Simulation summary

Compound; Symmetry; System; Theory; Remark; Result
ScLu2TaO7; Cmcm; -; r2SCAN meta-GGA; -; "ρ 8.372 g/cm^3; mean nearest-neighbor separation 2.071 Å; lattice constant a 7.301 Å; unit-cell parameter b 10.29 Å; unit-cell parameter c 7.264 Å; mean Sc-site bond distance (CN = 8) 2.401 Å"
Na4MgSi2Se6; C2, No. 5; -3% uniaxial strain along [100], other dimensions held; LAK; doubtful; hole conductivity effective mass (directional harmonic mean) 1.433 m₀
LaFCl2; R3m, No. 160; at 2 GPa; rev-vdW-DF2; -; average electron effective mass 1.35 m₀
In3Al2P2Sb3; R3m; -1.2% uniaxial strain along [1-100]; DFT (PBEsol); -; cell volume per atom 28.5 Å^3/atom